crystal	space group	system	method	result
Li<sub>2</sub>PbHfSe<sub>4</sub> (lithium lead hafnium selenide)	Pmm2, no. 25	Pb-site Sb, 1/4 substitution	DFT-PBEsol	lattice parameter a 3.880 Å; cell length b 5.443 Å; cell parameter along the c axis 8.511 Å; ⟨d⟩ from the doped site to its 4 NNs 2.720 Å; relative change in mean atomic volume -1.844 %
FeMoSi<sub>2</sub> (iron molybdenum silicide)	P2<sub>1</sub>, no. 4	-	DFT-PBE	density of states within about 0.2 eV of the Fermi energy 0.760 states/eV per atom; spin polarisation in the vicinity of the Fermi level 0.20 %; maximum site-projected spin moment 0.671 μB